First-principles data

Crystal, Symmetry, System, Method, Remark, Result
Co4Ir3Ni, "C222, no. 21", -, r2SCAN, -, average volume per atom 12.3 Å³ per atom
CdZn2STe2, I-4m2, "+3% uniaxial strain along [001], other dimensions held", PBEsol, -, "elastic strain energy 5.171 meV per atom; σ (uniaxial, tension positive) 2.050 GPa"
Ni6Ge2Si, "P-62m, no. 189", +1% (0001) biaxial strain, PBEsol, -, average volume per atom 11.3 Å³ per atom
NiCo4, "Immm, no. 71", +1.2% (100) biaxial strain, LDA, -, density of electronic states g(E) within roughly 0.2 eV on either side of the Fermi level 1.207 states/eV per atom; spin polarization P close to the Fermi level -72.30 %; maximum local spin moment 1.613 μ_B
Ge6SiC, "P3m1, no. 156", +1.5% (0001) biaxial strain, HISS, -, average volume per atom 19.8 Å³ per atom
Cu3AsS4, "I-42m, no. 121", +3% axial strain along [100] at fixed cross-section, r2SCAN, -, softest optical mode frequency at q = 0 (negative if unstable) 73.73 1/cm
GST-124, "R3m, no. 160", +1% (0001) biaxial strain, r²SCAN+rVV10, -, strain along the (0001) plane normal -0.854 %
NiAs-type BiRh, -, -, r²SCAN+SOC, -, density of electronic states g(E) within roughly 0.2 eV on either side of the Fermi level 0.607 states/eV per atom; avg. Fermi velocity v_F 6.075 10⁵ m/s
InZr3N, "Pm-3m, no. 221", -, rVV10, -, average volume per atom 18.7 Å³ per atom
SbVO4, I41/amd, -, HSE06, doubtful: it includes the strain energy of another functional's geometry, heat of formation -1.89 eV atom⁻¹
MoN2F4, P-1, "+1.6% uniaxial strain along [100], other dimensions held", r²SCAN+rVV10, -, average nearest-neighbor distance 1.689 Å; shortest F–X distance (X in the first shell) 1.874 Å; maximum distance from F to its first-shell neighbors 2.088 Å
Bi3Mg2As, "C2, no. 5", -, HSE06, -, calculated minimum direct band gap 0.707 eV